DFT results

trigonal Mg₂CdO₃ (space group P3̄m1) was studied in r2SCAN+rVV10, averaged at 300 K, where its avg. mh* equals 1.92 m_0. Within r2SCAN+rVV10, averaged at 300 K, monoclinic CsTlSiSe₃ (space group C2/m) is found to have an avg. mh* of 1.65 m_0. In experiments on GaAs (F-43m), the hole mass is 0.45 m_e (valence band mass). GaAs was studied in r2SCAN+rVV10, averaged at 300 K, where its avg. mh* equals 0.35 m_0. rhombohedral Lu₃AlO₆ (space group R3̄) was studied in r2SCAN, averaged at 300 K, over all directions, where its avg. mh* equals 2.99 m_0. Ag2SnSe2S (space group Cmc21) was studied in r2SCAN+rVV10, averaged at 300 K, where its avg. mh* equals 1.44 m_0. AgMgInTe3 (space group Cm) was studied in r2SCAN+rVV10, without spin-orbit coupling, averaged at 300 K, over all directions, where its avg. mh* equals 0.54 m_0. rhombohedral ordered In₁.₅Ga₀.₅O₃ (space group R3̄) was studied in r2SCAN+rVV10, averaged at 300 K, where its avg. mh* equals 3.21 m_0. trigonal SrBi₂O₆ (space group P3̄1m) was studied in r2SCAN, averaged at 300 K, over all directions, where its avg. mh* equals 5.31 m_0. Within r2SCAN, averaged at 300 K, over all directions, orthorhombic perovskite SrPbO₃ is found to have an avg. mh* of 1.25 m_0. Within r2SCAN+rVV10, averaged at 300 K, hexagonal BaSn₃O₄ (space group P6̄2c) is found to have an avg. mh* of 1.14 m_0. beta-Ag₃VO₄ was studied in r2SCAN, without spin-orbit coupling, averaged at 300 K, over all directions, where its avg. mh* equals 1.82 m_0. Within r2SCAN+rVV10, averaged at 300 K, tetragonal ordered CdTe₀.₅Se₀.₅ (space group P4̄m2) is found to have an avg. mh* of 0.60 m_0. orthorhombic ordered Sn₀.₅Ge₀.₅O₂ (space group Cmmm) was studied in r2SCAN+rVV10, averaged at 300 K, where its avg. mh* equals 1.49 m_0. BiRhO3 (space group Pnma) was studied in r2SCAN, averaged at 300 K, over all directions, where its avg. mh* equals 1.78 m_0. Within r2SCAN, averaged at 300 K, over all directions, cubic Y₃In₅O₁₂ (space group Ia3̄d) is found to have an avg. mh* of 4.84 m_0. cubic SrSnO₃ (space group Pm3̄m) was studied in r2SCAN, averaged at 300 K, over all directions, where its avg. mh* equals 1.88 m_0. Within r2SCAN+rVV10, without spin-orbit coupling, averaged at 300 K, over all directions, trigonal MgBe₂P₂ (space group P3̄m1) is found to have an avg. mh* of 0.64 m_0. orthorhombic Sr₅Sb₂O₂ (space group Ima2) was studied in r2SCAN+rVV10, averaged at 300 K, where its avg. mh* equals 0.52 m_0. Within a calculation of effective masses (r2SCAN on HSE06's structure, without spin-orbit coupling), hexagonal perovskite Ba₅Ta₄O₁₅ is found to have an avg. mh* of 3.81 m_0, a minimum eigenvalue of the hole effective-mass tensor of 3.01 m_0, a maximum eigenvalue of the hole effective-mass tensor of 8.21 m_0, a valence-band DOS effective mass of 3.75 m_0, an energy separation between the highest and second-highest valence bands at the VBM k-point of 0.05 eV and a minimum energy spacing between the highest and second-highest valence bands near the band edge of 0.00 eV.